At the r2SCANh level, K4ScCr2F12 in Fdd2 shows a net spin moment of 0.00 μ_B/atom. At the r2SCAN+U level, Li3UO4 in I4/mmm shows a net spin moment of 0.00 μ_B/atom. At the r²SCAN level, beta-NaAlO2 shows a net spin moment of 0.00 μ_B/atom. At the r²SCAN level, Mg5Pb in R3 shows a net spin moment of 0.00 μ_B/atom.